Calculated properties

- intermetallic AlZr2Au3 [P4/mmm]: HSE06 calculated electronic band gap 0.0 eV